Computed values

* ScZrRh₂ (Fm3̄m): DFT-HSE06 wavenumber of the lowest-lying optical phonon at the Brillouin zone centre (negative if imaginary) 113.9 cm^-1
* Y₃BiO₄Se₂ (Amm2): DFT-r2SCAN directionally averaged hole effective mass (harmonic mean) 0.683 m_0, maximum zone-centre vibrational frequency of the computational cell 596.4 cm^-1, ΔH_mix relative to Bi₂O₂Se (I4/mmm) and Y₂O₂Se (I4/mmm) 3.433 meV atom⁻¹
* Al₄SiGe₃P₄ (Cm): DFT-PBEsol directionally averaged hole effective mass (harmonic mean) 0.208 m_0, Hill-averaged shear modulus G_H 46.69 GPa, E_Hill 117.6 GPa, maximum zone-centre vibrational frequency of the computational cell 434.1 cm^-1, ΔH_mix relative to AlSiP (R3m) and AlGeP (R3m) 8.398 meV atom⁻¹, VRH Poisson's ratio 0.259
* Na₂HgSiS₄ (I4̄2m): DFT-PBEsol low-frequency dielectric constant 9.4